Simulation summary

A neutral Ta-on-Zr antisite defect in ZrTaCo4 in F-43m (24-atom supercell) was studied in HISS, where its mean density of states in a window of roughly ±0.4 eV centred on E_F equals 0.395 states/eV per atom, its spin polarization near the Fermi level equals 36.74 %, its net magnetic moment of the simulation cell (spin only) equals 21.81 Bohr magnetons and its max. atomic spin moment m_s equals 1.817 Bohr magnetons.

A Ge atom occupying an O lattice site in B1 barium oxide (1 out of 27) was studied in r2SCAN, where its cell parameter a equals 5.593 Å, its ⟨d⟩ from the doped site to its 6 NNs equals 3.062 Å and its atomic volume change ΔΩ/Ω_0 equals 2.698 %.

Within r2SCAN+D3(BJ), the (001) surface of K2CdSnS4 in I-42m (6.7 Å film) is found to have a VBM depth below vacuum of 6.45 eV.

A neutral Ta vacancy (site 2 of 3) in Ta5NbC6 in P-3m1 (48-atom supercell) was studied in HSE06, where its mean density of states in a window of roughly ±0.4 eV centred on E_F equals 0.250 states/eV per atom.

A Cl atom occupying a Se lattice site (site 1 of 3) in PdGeSe3 in C2/m (1 out of 18) was studied in HSE06, where its calculated maximum gap around the Fermi energy equals 1.433 eV and its calculated electronic gap between occupied and empty levels equals 0.000 eV.

Within HSE06, Ta substituting for Zr (site 1 of 2) in ScHfZr6 in P-6m2 (1 in 18) is found to have a mean density of states in a window of roughly ±0.4 eV centred on E_F of 0.592 states/eV per atom.

Within HSE06, Ge5Si in P2/m is found to have a calculated maximum gap around the Fermi energy of 0.824 eV and a calculated electronic gap between occupied and empty levels of 0.824 eV.

A Bi atom occupying an Ag lattice site in Co2AgS4 in I41/amd (1 out of 4) was studied in HISS, where its mean density of states in a window of roughly ±0.4 eV centred on E_F equals 0.166 states/eV per atom.

Pd11In5 in P2/m was studied in PBEsol, where its mean density of states in a window of roughly ±0.4 eV centred on E_F equals 0.419 states/eV per atom.

The (110) surface of Ti4FePd3 in P4/mmm (8.0 Å film) was studied in HSE12s, where its mean density of states in a window of roughly ±0.2 eV centred on E_F equals 0.666 states/eV per atom.

Within r2SCAN, a neutral Se vacancy (site 4 of 4) in Mg4CdZnSe6 in P2/m (vs. pure elements, 24 atoms/cell) (remark: doubtful) is found to have an E_f of 4.23 eV.

Within HSE06, the (100) surface of MgPb4Se5 in C2/m (6.1 Å film) is found to have a calculated E_g (direct) of 1.638 eV.

Within r2SCAN, As substituting for Se in Mg2Zn2SeTe3 in Pm (1 in 4) is found to have a substitution energy E_sub of 2.09 eV.

A sheet of Ti2PS2 in R-3m (3 layers) was studied in rVV10, where its E_vac − E_F equals 5.74 eV.

Within rVV10, Zr2PS2 in R-3m is found to have an incompressibility of 53 GPa.

A neutral P vacancy (site 1 of 6) in GaAlBP3 in P3m1 (48-atom supercell) was studied in r2SCAN+D3(BJ)-ATM, where its net magnetic moment of the simulation cell (spin only) equals 0.999 Bohr magnetons and its max. atomic spin moment m_s equals 0.374 Bohr magnetons.

Within BEEF-vdW, Co3PdFe in Cmcm is found to have a calculated band-gap energy of 0.00 eV.

Within r2SCAN, ScNbCo2Sb2 in Pmn21 is found to have a cell parameter a of 4.230 Å, a unit-cell parameter b of 8.452 Å and a unit cell dimension c of 5.980 Å.

Within r2SCAN, NbRu5NiAl5 in I-4m2 is found to have a mean density of states in a window of roughly ±0.4 eV centred on E_F of 0.422 states/eV per atom.

Hg2Zn3Se3Te2 in Cm was studied in r2SCAN (remark: doubtful), where its harmonic average of the effective mass of holes over crystal directions equals 0.125 m_0.

Within PET-OMAD-S (machine-learned potential), LaPtAuAl2 in P4/nmm is found to have a G_Hill of 18.52 GPa, a Young's modulus E in the Hill approximation of 52.45 GPa, a stiffness matrix element C11 of 122.7 GPa, a stiffness matrix element C12 of 81.96 GPa, a stiffness matrix element C13 of 100.8 GPa and a stiffness matrix element C33 of 131.2 GPa.

a (11-20)-oriented PtCu2 surface in P-3m1 (film 8.0 angstroms in thickness) was studied in HSE06, where its calculated band-gap energy equals 0.00 eV.

Within HSE06, the (100) surface of TlFeSe2 in C2/m (15.4 Å film) (remark: not the ground state; doubtful) is found to have a calculated band-gap energy of 0.00 eV. Measurements on bulk TlFeSe2 (C2/m) find a band gap of 0.68 eV (electrical conductivity vs temperature).

A Ta atom occupying a Ti lattice site in Mg2ZrTiO6 in P4mm (1 out of 4) was studied in PBEsol, where its substitution energy E_sub equals 1.51 eV.